DFT results

formula; space group; method; remark; mixing energy relative to Ba₂LaNbO₆ and Ca₂LaNbO₆ in the C2/m structure [meV per atom]
BaCa₃La₂Nb₂O₁₂; Pm; DFT-PBEsol; doubtful: the cell and its end members may not have kept one structure; 16.10